First-principles data

## ScSb3Se2Te4 (space group Pm), nanosheet, 2L
rev-vdW-DF2 results
remark: doubtful
E_vac − E_CBM: 5.33 eV

## Li2AgP (space group P63/mmc)
revPBE results
density of electronic states g(E) within roughly 0.2 eV on either side of the Fermi level: 0.074 states/eV per atom

## SnGe10Si (space group Pm), neutral Ge vacancy (site 7 of 10), 24-atom cell, from the pure elements
r2SCAN meta-GGA results
remark: doubtful: it includes the strain energy of another functional's geometry
energy of formation: 1.93 eV

## GaAlAsSb (space group R3m)
PET-MAD-S 1.6 (machine-learned potential) results
atomic volume: 25.8 A^3/atom

## molybdenum diarsenide (MoAs2) (space group I4/mmm), (100)-oriented surface, slab thickness = 6.7 Å
RPBE results
workfunction: 4.31 eV

## HfNF (space group Pmn21)
GLLB-SC results
hole effective mass (harmonic mean over directions): 1.153 mₑ

## stannous sulfide (SnS), nanosheet
DFT (PBEsol) results
E_vac − E_VBM: 4.48 eV

## SnCuO2 (space group P4mm), nanosheet, 1L
r²SCAN+D3(BJ)-ATM results
energy of cleavage: 0.26 J/m²

## Ni2SiGe (space group Pmc21), (010) surface, 17.3 Å film
DFT (PBE) results
density of electronic states g(E) within roughly 0.2 eV on either side of the Fermi level: 0.441 states/eV per atom

## Ni2HfTiO6 (space group R3)
r2SCAN meta-GGA results
bulk elastic modulus: 188 GPa

## ZnScGaO4 (space group R3m), neutral Ga vacancy (V_Ga), 28 atoms/cell
DFT (PBE) results
total spin moment per cell: 3 Bohr magnetons
highest spin magnetic moment among all atomic sites: 0.343 Bohr magnetons

## MgSn3O4 (space group P21/m)
DFT (PBEsol) results
conduction-band effective mass: 0.35 mₑ

## VPtNi (space group Imm2)
RPBE results
remark: doubtful: it includes the strain energy of another functional's geometry
formation energy from the elements: -0.43 eV/atom

## YScInN3(11-20) slab (space group P3m1), slab thickness = 5.0 Å
DFT (PBE) results
E_vac − E_VBM: 3.59 eV

## CsRb6Na5O12 (space group Pmm2)
r2SCAN meta-GGA results
calculated density: 3.501 g/cc
average nearest-neighbour interatomic distance: 2.080 Å
unit-cell parameter a: 3.870 Å
cell parameter along the b axis: 5.690 Å
unit-cell parameter c: 20.52 Å
Cs–neighbour distance averaged over the 6 closest atoms: 2.853 Å

## La2CuSi3 (space group P-6m2), Sr substituting for La, 1 in 8
PET-MAD-S 1.6 (machine-learned potential) results
energy of substitution: 0.84 eV

## FeNiB2 (space group P21/m)
DFT (PBE) results
density of electronic states g(E) within roughly 0.2 eV on either side of the Fermi level: 0.387 states/eV per atom

## HfTiSi4 (space group Amm2), neutral Si-on-Hf antisite, 30-atom cell, from the pure elements
PET-OMAD-S (machine-learned potential) results
energy of formation: 3.76 eV

## Si2GeN4 (space group P21/m)
HSE06@PBE results
theoretical E_g^dir: 5.384 eV

## Sn2PbSi3Ge6 (space group Cm)
DFT (PBEsol) results
formation energy from the elements: 0.11 eV/atom

## TaSnSe4 (space group P-3m1)
optB88-vdW results
density of electronic states g(E) within roughly 0.4 eV on either side of the Fermi level: 0.327 states/eV per atom

## CuGaBr4 (space group P2/m), sheet, 2 layers
PBE+D3(BJ) results
average nearest-neighbour interatomic distance: 2.543 Å
distance between the outermost atomic planes: 9.199 Å
average interlayer distance d: 6.137 Å

## α-trisilicon tetranitride, B on the Si site (B_Si) (site 2 of 2), 1 of 12 replaced
DFT (PBE) results
remark: doubtful
total spin moment per cell: 0.458 Bohr magnetons
highest spin magnetic moment among all atomic sites: 0.078 Bohr magnetons

## ordered Sc0.75Ga0.25N(100) slab (space group I4/mmm), slab thickness = 4.5 Å
r2SCAN meta-GGA results
theoretical VBM–CBM gap: 1.67 eV